[HSE06 hybrid DFT] Pb5STe3Se in Imm2 (remark: doubtful: the cell and its end members may not have kept one structure): mixing enthalpy with respect to Immm Pb5SSe4 and Immm Pb5STe4 = 13.84 meV per atom